Q: What does r2SCAN+rVV10 give for one Ga atom adsorbed on Si(111) with each topmost Si atom capped by a single H (remark: may depend on the cell and k-mesh)?
A: The nearest H neighbor distance in the transition-state geometry of the most favorable hop is 2.28 Å, the vertical distance above the clean surface's outermost atom at the saddle of the minimum-barrier hop is 0.56 Å, the Bader charge at the saddle point of the lowest-barrier hop is 0.38 e and the magnitude of the adatom's Hirshfeld spin moment at the transition state of the lowest-barrier hop is 0.26 μB.